Calculated properties

| Formula | Symmetry | Case | Method | Remark | Result |
|---|---|---|---|---|---|
| amorphous phase of In-Ga-Zn-O with 5:1:6 cation stoichiometry | - | O atom (bonded to 1 In, 1 Ga and 2 Zn; to 1 Ga and 2 Zn without the defect; 3.52 Å from the defect) at interstitial H (charge -1; as H on metal; nearest metals In at 1.9 Å, In at 2.1 Å, Zn at 2.7 Å, Zn at 2.9 Å and In at 3.1 Å) | LAK on r2SCAN geometries | such values missed their lab check; a learned potential made the glass; usually not the lowest form at this charge; the sign means little, as η is near 1 | ¹⁷O quadrupole coupling constant (C_Q) -1.40 MHz |
| 4H-SiC | - | Si on the C site next to Al substituting for Si, charge-state-specific ground-state geometry | DD-r2SCAN | not checked against measurements | relaxation volume in charge state +1 with the Fermi level at the valence band maximum 14.9 Å3; Ω_rel for q = +1 with EF at the conduction-band minimum 15.4 Å3; gradient of formation energy against tensile biaxial strain, (001) plane, charge +1, p-type limit (EF at VBM) -662 meV/%; linear coefficient of E_f(ε) for uniaxial stress in the [100] direction, ε > 0 in tension, charge state +1, εF at the VBM -264 meV/% |
| reaction RuH2(PF3)4* → RuH2(PF3)3* + PF3* on Al-terminated RuAl(100) whose surface already holds 1.9 CH3CH(CH2)CH3 per nm² | - | supercell area of 1.61 nm² | RPBE//rev-vdW-DF2 | the clean surface's value is doubtful; further bonds break past the saddle | ΔEa,app (covered − clean), with gas-phase reference states 0.72 eV |
| Al vacancy near the pseudomorphic Al0.25Ga0.75N/GaN(0001) interface | - | 4.2 Å into the Al0.25Ga0.75N from interface 1, the Ga face, (0001), of GaN against Al0.25Ga0.75N, at a site bonded to 4 N, Fermi level at the VBM of GaN, against fcc Al | hybrid DFT (HSE06) | one site in one model; the defect moves or rebonds away from this site; a hybrid's energy for a metal is a doubtful reference; not checked against measurements | E_f (q = +4) 6.92 eV; E_f (q = +3) 7.01 eV; E_f (q = +2) 7.91 eV |
| single Mo adatom on Al(111) with both in-plane lattice constants reduced by 3% | - | - | r2SCAN+rVV10 | this method missed its lab check on metal adatoms; the adatom is metastable, as it's lower once it enters or rearranges the surface; functionals disagree on its spin | adatom binding energy relative to the free atom (negative = bound) -2.652 eV |
| Ti-doped polar orthorhombic ZrO2 (Pca2₁) with Ti on 12.5% of cation sites | - | lattice-matched to the polar phase's (001) plane under -2% biaxial strain, own minimum-energy orientation, cation disorder from a single Zr28Ti4O64 SQS | HSE06 on r2SCAN+rVV10 geometries | not checked against measurements | calculated band-gap energy (counting any defect levels) 4.63 eV |
| inward diffusion of H at the Al-terminated Al3Ta(110) surface | - | 1.4 H atoms/nm², from its most stable site up to 2.15 Å deep to that 2.15 to 5 Å deep | BEEF-vdW on rescaled rev-vdW-DF2 geometries | not checked against measurements; a lower minimum on the outer side makes the barrier from there higher; not the effective barrier, as the route passes a lower minimum that would trap the atom | transition-state energy relative to the initial state, excluding zero-point energy 0.36 eV |
| AlN | - | Y substituting for Al next to Sc substituting for Al, charge-state-specific ground-state geometry | hybrid DFT (HSE06) | the pair may not be bound; not checked against measurements | ΔEf (q = +1, EF = E_VBM) at a hydrostatic volume change ΔV/V0 = -1.5% 380 meV; ΔEf (q = +1, EF = E_VBM) at a hydrostatic volume change ΔV/V0 = +1.5% -370 meV; formation energy at -2% (001) biaxial strain relative to the unstrained crystal, charge state +1, Fermi level at the valence band maximum 764 meV; change in defect formation energy at -1% strain under uniaxial stress along [100] for charge state +1, most favorable orientation, Fermi level at the VBM 120 meV; change in defect formation energy at +1% strain under uniaxial stress along [100] for charge state +1, most favorable orientation, Fermi level at the VBM -155 meV |
| hydroxylated bixbyite Y2O3(111) surface with 3.1 bridging OH groups per nm² | - | O atom (in ClMoO2; bonded to Mo) of reacted MoO2Cl2 (split into ClMoO2 (on O and Y) and Cl (on Y)), 0.52 nm⁻² coverage | r2SCAN ΔSCF on r2SCAN+rVV10 geometries | not checked against measurements; other products may be lower | EB(O 1s) − EB(O 1s, O bonded to Mo in MoO2Cl2 gas) -3.71 eV; initial-state contribution to the O 1s core-level shift relative to O bonded to Mo in gas-phase MoO2Cl2 -2.25 eV; final-state relaxation contribution to the O 1s chemical shift from oxygen bonded to molybdenum in the free MoO2Cl2 molecule -1.46 eV |
| adsorbed Bi monomer at a type-B step (triangular microfacet) on Hf(0001) | - | - | DFT-PBEsol | - | energy change on moving from the terrace to the foot of the step -0.607 eV |
| monoclinic HfO2 | - | Ca substituting for Hf, charge -1, spin 1/2, about C1 symmetry, nucleus: Hf with 7 O at 2.04 to 2.22 Å, 2.2 Å from the atom with the most spin | DD-PBE0 on HSE06 geometries | this charge is never the stable one | integrated spin magnetization in the atom's Voronoi volume -0.011 electrons |
| interstitial metal impurity, Ir, in hydrogenated amorphous Si with 10 at.% H | - | in the -1 charge state, mean over the most stable site of each cell | DFT (r2SCAN) | a learned potential made the glass | net magnetic moment (spin) 0.0 Bohr magnetons |
| α-quartz SiO2 | P3221 | B on Si's site next to S on O's site, charge 0, spin 1/2, about C1 symmetry, nucleus: Si with 3 O at 1.61 Å and 1 S at 2.09 Å, 2.09 Å from the atom with the most spin | hybrid DFT (HSE06) | the isotropic part lacks core polarization | eigenvalue of A(²⁹Si) closest to zero 27.1 MHz; ²⁹Si principal hyperfine coupling constant (intermediate in magnitude) 28.2 MHz; ²⁹Si HF tensor principal value Aii (largest in magnitude) 28.9 MHz |
| (2×1)-reconstructed Si(100) surface with one Si–OH and one Si–H per dimer, all Si–OH on the same side of the row | - | C atom (in a molecule with no bond to the surface; bonded to 3 H and C) of intact adsorbed SiMe3(OEt), 0.85 nm⁻² coverage | PBEsol ΔSCF on r2SCAN+rVV10 geometries | not checked against measurements; the surface is metastable, as it has a lower form | core-level C 1s binding-energy shift (relative to C bonded to 3 H and C in gaseous SiMe3(OEt)) -0.32 eV |
| tetragonal SrTiO3 | I4/mcm | Pt on Ti's site, charge +1, spin 1/2, about C1 symmetry, nucleus: Sr with 12 O at 2.64 to 2.86 Å, 3.38 Å from the atom with the most spin | PBEsol on HSE06 geometries | some of the distortion may be the host's own | ⁸⁷Sr QCC (eQV_zz/h) 8.11 MHz; integrated spin magnetization in the atom's Voronoi volume 0.002 electrons |
| scandium and tungsten co-doped Hf0.5Zr0.5O2, antipolar orthorhombic phase (Pbca), at 12.5% and 6.25% of cation sites, respectively | - | zero external stress, random alloy modelled by one Hf13Zr13Sc4W2O64 SQS | DFT-PBEsol | not checked against measurements | pseudocubic lattice parameter, shortest axis 4.990 Å; intermediate axis length of the pseudocubic unit cell 5.045 Å; longest pseudocubic axis 5.215 Å |
| SiMe3Cl adsorbed on amorphous Ta2O5 with 4.7 OH per nm² | - | adsorbed without dissociation, 0.79/nm² | rev-vdW-DF2//r2SCAN+rVV10 | not checked against measurements; one small patch, and a learned potential made the glass; the surface is metastable, as it has a lower form; at best metastable, as a reacted form is lower in r2SCAN+rVV10 | binding energy to the surface (negative if bound) -0.71 eV |
| Be-substituted cubic BN (F-43m) ([Be] = 5.3×10²¹ cm⁻³, 6.25% of B sites) | - | neutral dopants arranged periodically, fixed undoped r2SCAN cell, without spin-orbit interaction | TASK on r2SCAN geometries | not checked against measurements | number of mobile holes per impurity atom 1 |
| [Cr(C2O4)2(H2O)2]⁻ in aqueous solution | - | octahedral, quartet, ligand bound by 4 carboxyl O; ligand, in any protonation state: oxalate | ωB97M-V/SMD//B3LYP-D4 with no outer waters | a structure keeps a stray imaginary mode | Cr IAO atomic charge 1.50 e; mean intrinsic atomic orbital charge per oxalate ligand -1.42 e; mean IAO charge of the aqua ligands 0.17 e; highest IAO charge on any H atom 0.445 e; Cr spin population 2.92 |
| MgAl2O4 spinel | - | Pt substituting for Mg | DFT (r2SCAN) | - | shortest Pt–O bond length, q = +3 1.89 Å; displacement of Pt from the lattice site in charge state +3 0.55 Å; shortest Pt–O bond length, q = +2 1.90 Å; displacement of Pt from the lattice site in charge state +2 0.22 Å; shortest Pt–O bond length, q = 0 2.03 Å; displacement of Pt from the lattice site in charge state 0 0.22 Å |
| H12Si108 model of a-Si:H with 10% H | - | reaction Si-Si + HCl → Si-Cl + H-Si of one molecule with one Si-Si bond, one scissile bond of 2.33 Å, chosen for a low-energy TS, Si under attack linked to 4 Si, leaving-group Si linked to 4 Si at 89°, 111° and 134° to the scissile bond | r2SCAN+rVV10 | not checked against measurements; a learned potential made the glass; some cells of the glass have a lower form | pre-reaction complex (PRC) formation energy from the free gas molecule and the empty glass host -0.40 eV |
| Langmuir–Hinshelwood step Co(tmeda)Cl2* + SiCl3* → Co(tmeda)Cl* + SiCl4* on Co/Si-terminated CoSi2(110) | - | tmeda: tetramethylethylenediamine | harmonic transition-state theory on RPBE//rev-vdW-DF2 | a lower minimum lies just before the saddle; only an estimate, as no saddle converged; further bonds break past the saddle | log10 of the site-normalized forward rate constant in s⁻¹ at unit coverages, 200 °C 11.5; log10 of the site-normalized forward rate constant in s⁻¹ at unit coverages, 300 °C 11.8; log10 of the site-normalized forward rate constant in s⁻¹ at unit coverages, 400 °C 12.0 |
| ZnInGaO4 | R3m | Ir substituting for In, ordered structure, neutral defects, concentration 1 × 10²⁰ cm⁻³, directionally averaged | r2SCAN + T-matrix and Boltzmann transport | this method missed its lab check; the real, disordered material conducts heat much less well | κph at 300 K for a 20 nm phonon-boundary scattering length 5.54 W/(m·K); κph at 300 K for a 100 nm phonon-boundary scattering length 9.83 W/(m·K); κph at 300 K for a 1000 nm phonon-boundary scattering length 16.3 W/(m·K) |
| substitutional Al at a Si dangling-bond site back-bonded to three N atoms near the SiO2/Si3N4 interface | - | at a depth of 2.0 Å in amorphous Si3N4 from interface 1 | DFT (r2SCAN) | one site in one model; one charge is only metastable; the glass itself may hold the carrier; includes a wider rearrangement of the stack; involves a charge at which the stack's own anions bond to each other; the same calculation in HSE06 missed its lab check | (+2/0) charge transition level above the VBM of amorphous Si3N4 -0.07 eV |